DFT results

formula; case; method; remark; result
the reaction Ir(CH2CHCH2)2(CH2CHCH)* → Ir(CH2CHCH2)2* + CH2CHCH* on Ir(211); -; harmonic transition-state theory on r2SCAN+rVV10//rev-vdW-DF2; the same calculation in rev-vdW-DF2 missed its lab check on barriers; "200 °C forward rate constant, log10(k/s⁻¹) 11.0; 300 °C forward rate constant, log10(k/s⁻¹) 11.4; 400 °C forward rate constant, log10(k/s⁻¹) 11.7; log10(k_rev/s⁻¹) at 300 °C, per site at unit coverages 3.8"
F/SiO2(0001) (α-quartz, F coverage 9.7 nm⁻²); etch step (*O)2SiF2 + CH3F(g) → (*O)SiF3 + *OCH3 (CH3F breaking the Si-O back bond), 1.44 nm² supercell; HSE06-D3(BJ)//r2SCAN+rVV10 with a ωB97M-V cluster correction; r2SCAN+rVV10 missed its lab check on barriers; "energy barrier from the adsorbed reactants to the transition state 2.91 eV; transition-state energy minus the sum of the isolated reactant energies 2.71 eV; reverse barrier 2.23 eV; effective activation energy E_a,eff (greatest rise from any state to any later state) 2.91 eV"
gas-phase dissociative ionization e⁻ + Ni(EtCp) → Ni + EtCp⁺ + 2 e⁻; -; PBE0-D3(BJ)//ωB97X-D3(BJ); "not checked against measurements; a ground state's spin is unsure"; thermodynamic threshold (T = 0 K) 10.38 eV
Hf0.5Zr0.5O2:Ga (Pca2₁, 6.25% cation-site substitution, 1.56% of O sites vacant for charge balance); (001) layer strained biaxially by -1%, random alloy modelled by a single Hf15Zr15Ga2O63 SQS, no domain walls, long axis as 1 and polarization direction as 3, fluorite taken as the nonpolar reference; LDA; not checked against measurements; "stress-form piezoelectric constant (e33) -0.87 C/m²; stress-form piezoelectric constant (e31) -0.31 C/m²; stress-form piezoelectric constant (e32) -1.39 C/m²; stress-form piezoelectric constant (e15) 0.03 C/m²; stress-form piezoelectric constant (e24) 1.03 C/m²"